[optB88-vdW] HgCdO2 (Pmmn, no. 59): calculated VBM–CBM gap = 0.0 eV
[GGA-PBEsol] In2GeS (R-3m, no. 166), lattice parameters set to In2SiS values: min. optical phonon freq. at Γ (imag. as negative) = 90.97 cm-1